Simulation summary

Crystal; Symmetry; System; Theory; Result
AlTe; P-3m1; neutral Al vacancy; r2SCAN+rVV10; change of the net moment by a vacancy 0.00 μB
Al2Ga2GeSb2Te; P21212, No. 18; -; r2SCAN+rVV10; net moment 0.00 μB/atom
CuZrGe; I4/mmm, No. 139; -; GGA-PBEsol; "shear modulus 87 GPa; Young's modulus 219 GPa"
CuAgSrSiTe4(001) slab; I-4, No. 82; -; r²SCAN; surface energy 0.27 J/m2